Calculated properties

With r2SCAN, we obtain for an In atom (bonded to 5 O at 2.00 to 2.25 Å) in amorphous InGaZnO₄ (a-InGaZnO₄) (quenched sample no. 7, free of defects) (remark: such values missed their lab check, which had only other elements; a learned potential made the glass; the sign means little, as η is near 1) a ¹¹⁵In NMR quadrupolar coupling parameter C_Q of -144 MHz and an asymmetry parameter of the nuclear quadrupole interaction of 0.90.